When an O vacancy near the interface of amorphous Al2O3 on bixbyite In2O3(001) (0.0 Å into the bixbyite In2O3 from interface 1) is calculated with HSE06 hybrid DFT (remark: one site in one model; this method missed its lab check), the ε(+2/0) − E$_{VBM}$ of bixbyite In$_2$O$_3$ is 2.30 eV.

We ran ωB97X-D3(BJ) on gaseous Al(iBu)3⁻ (doublet, anion of: triisobutylaluminium (TIBA)) (remark: the ion is at best metastable) and found that its Al partial atomic charge (Hirshfeld) is 0.13 e, its least positive Hirshfeld charge on one isobutyl ligand is -0.39 e, its most positive Hirshfeld charge on one isobutyl ligand is -0.35 e, its Hirshfeld spin on Al is 0.69, its lowest Hirshfeld spin population on one isobutyl ligand is 0.08 and its highest Hirshfeld spin population on one isobutyl ligand is 0.11.

We ran rev-vdW-DF2 on the elementary step HCOOH* + * → COOH* + H* on Co(0001) (remark: this method missed its lab check; the barrier may be far too high, as the path may not begin at the reactant's lowest pose) and found that its intrinsic activation energy of the surface step, from the adsorbed reactant is 0.40 eV and its transition-state energy relative to the gas-phase reactant is -0.25 eV.

When RuCl on O/Ru(0001) at an O precoverage of 11.8 atoms/nm² (periodic surface cell of 1.02 square nanometres) is calculated with optB88-vdW//rev-vdW-DF2 (remark: the same calculation in rev-vdW-DF2 missed its lab check on clean surfaces), the formation energy referenced to solid Ru and gas-phase HCl and H$_2$ is 0.68 eV and the adsorption energy difference from the bare surface (positive if weaker) is 1.08 eV.

We ran DFT (PBEsol) on an interstitial Fe atom in zinc blende Ge$_{0.5}$Si$_{0.5}$ (space group F-43m, no. 216) (ordered structure, neutral charge state, 2 unpaired electrons) (remark: from a small supercell, whose images affect the defect strongly) and found that its nearest-neighbor Fe–Si distance (4 Si atoms) is 2.41 Å, its Fe–Si stretching force constant for the 4 nearest Si neighbors is 2.6 eV/Å², its nearest-neighbor Fe–Ge distance (6 Ge atoms) is 2.80 Å and its Fe–Ge stretching force constant for the 6 nearest Ge neighbors is 1.0 eV/Å².

We ran DD-r²SCAN on an interstitial F atom in wurtzite gallium nitride (μ$_{tot}$(q = 0) = 1 μB, μ$_{tot}$(q = -1) = 0 μB) (remark: one charge is never the lowest (negative U); such values missed their lab check) and found that its vertical luminescence energy for conduction-band electron capture, initial defect charge 0 is 0.74 eV and its vertical absorption energy for exciting a valence band electron to the defect at charge 0 is 2.96 eV.

We ran HISS on a regular Si-Si bond with added F near the interface of SiO2 on Si(001) (depth in a-SiO$_2$ = 0.2 Å, relative to interface 2) (remark: one site in one model; the passivant doesn't stay bonded at the defect; the same calculation in HSE06 missed its lab check) and found that its E(+1/-1) − E$_V$, with E$_V$ of Si is 0.89 eV.

We ran PBE0-D3(BJ) on gaseous WCl5(OMe) and found that its μ is 3.74 D, its orbital energy of the HOMO is -8.74 eV, its theoretical HOMO/LUMO gap, ΔE$_H$-L is 3.97 eV, its ZPE is 128.9 kJ/mol, its S°_298 is 468 J/(mol K) and its wavenumber of the strongest IR-active mode in the harmonic approximation is 369 cm⁻¹.

When Ga migration by the interstitial mechanism in HfZrO4 (space group Pc) (an ordered alloy, path: the lowest for long-range travel along one line, charge +3) is calculated with r2SCAN meta-GGA (remark: not checked against measurements), the migration barrier is 2.10 eV.

We ran r²SCAN-D4//ωB97X-D3(BJ) on gaseous RhOI⁺ (quartet, cation of: iodooxorhodium) (remark: the doublet is spin-contaminated, so the true gap may differ much; a ground state's spin is unsure) and found that its electronic energy difference E(doublet) − E(quartet) is 0.12 eV.

We ran r2SCAN meta-GGA on an O atom (bonded to 3 In; 3.86 Å from the defect) at interstitial H (charge -1; as a hydroxyl; nearest metals In at 2.7 Å, In at 2.7 Å, In at 2.7 Å, Ga at 2.8 Å and In at 3.2 Å) in amorphous indium-gallium oxide (3:1 In:Ga) (remark: not checked against measurements; a learned potential made the glass; metals trap two of the electrons, and in HSE06 such forms are almost never as stable as charge +1; includes a lasting rearrangement of the glass; without the cell's charged background, about 0.2 eV higher per unit of positive charge; with the core hole its sign may differ) and found that its initial-state O 1s core-level binding energy shift relative to the O average in the defect-free film is -0.17 eV and its initial-state chemical shift of the O 1s XPS binding energy from the same atom's defect-free value is 0.06 eV.

We ran r²SCAN+rVV10 on a van der Waals homobilayer of SnSe$_2$ (twist angle θ = 0°, AbC BcA stacking) (stacking written from the bottom layer up, anion sites capitalized) (remark: not checked against measurements) and found that its theoretical bandgap energy is 0.84 eV.